DFT results

* cubic TiNiCuAl [#216], -0.5% (001) biaxial strain: r2SCAN density of electronic states g(E) within roughly 0.2 eV on either side of the Fermi level 0.480 states/eV per atom, average Fermi velocity 3.286 10⁵ m/s, energy relative to the unstrained structure 0.349 meV/atom, mean in-plane stress σ_∥ (positive = tensile) -0.858 GPa